First-principles data

formula & system & method & remark & binding energy against the free atom (positive if bound) [eV] \\
\hline
single Cu adatom on bare rutile TiO2(110) & not reacted with the substrate & DFT (PBEsol) & the same calculation in r2SCAN+rVV10 missed its lab check; depends on the slab's thickness & 2.15 \\
a single W adatom on bare β-Mo2N(001) & unreacted with the surface & r²SCAN+rVV10 & this method missed its lab check; rests on an intact structure that is metastable against reacting with the surface; the slab's magnetism may be an artefact & 5.32 \\
single Sn adatom on α-cristobalite SiO2(101) with 4.9 single silanols per nm² & not reacted with the substrate & HSE06+D3(BJ)//r²SCAN+rVV10 & the same calculation in r2SCAN+rVV10 missed its lab check & 0.79 \\
single Co adatom on uncoated GaN(10$\bar{1}$0) & not reacted with the substrate & r²SCAN+rVV10 & this method missed its lab check & 2.80 \\
a single Ir adatom on W(110) & unreacted with the surface & DFT (PBEsol) & the same calculation in r2SCAN+rVV10 missed its lab check & 8.42 \\
single Ru adatom on the Ag(111) surface & not reacted with the substrate & DFT (PBEsol) & the same calculation in r2SCAN+rVV10 missed its lab check & 3.05 \\
single Co adatom on uncoated InP(110) & surface reaction allowed & rev-vdW-DF2 & the same calculation in r2SCAN+rVV10 missed its lab check; an atom lies within the surface; it reacts with the surface, and a lower structure may well be missing & 3.30 \\
single Ru atom adsorbed on the Cl-passivated Si(100)-2×1 surface with one Cl per dimer atom & surface reaction allowed & HSE06+D3(BJ)//r²SCAN+rVV10 & the same calculation in r2SCAN+rVV10 missed its lab check; an atom lies within the surface; it reacts with the surface, and a lower structure may well be missing & 4.28 \\
single Au adatom on bare wurtzite ZnO(10-10) & not reacted with the substrate & HSE06+D3(BJ)//r²SCAN+rVV10 & the same calculation in r2SCAN+rVV10 missed its lab check & 1.41 \\
a single Sn adatom on bare AlN(10-10) & unreacted with the surface & rev-vdW-DF2 & the same calculation in r2SCAN+rVV10 missed its lab check; the program warned about an electronic state & 2.85 \\
a single Ir adatom on bare monoclinic HfO2(-111) & unreacted with the surface & DFT (PBEsol) & the same calculation in r2SCAN+rVV10 missed its lab check; rests on an intact structure that is metastable against reacting with the surface & 3.51 \\
a single Bi adatom on Ru(0001) & unreacted with the surface & DFT (PBEsol) & the same calculation in r2SCAN+rVV10 missed its lab check & 4.57 \\
a single Ir adatom on monolayer MoSe2 & unreacted with the surface & rev-vdW-DF2 & the same calculation in r2SCAN+rVV10 missed its lab check; rests on an intact structure that is metastable against reacting with the surface & 3.15 \\
one Ti atom adsorbed on bare NiSi(010) (Pnma, b < a and b < c) & surface reaction allowed & RPBE & the same calculation in r2SCAN+rVV10 missed its lab check; may include a change of the surface itself; it reacts with the surface, and a lower structure may well be missing; the thin slab distorts; the surface is metastable, as it has a lower form & 5.32 \\
single Pt adatom on the Ti(0001) surface & not reacted with the substrate & RPBE & the same calculation in r2SCAN+rVV10 missed its lab check; the slab's magnetism may be an artefact & 6.57 \\
a single Ni adatom on monolayer MoS2 & unreacted with the surface & HSE06+D3(BJ)//r²SCAN+rVV10 & the same calculation in r2SCAN+rVV10 missed its lab check; the program warned about an electronic state & 2.42 \\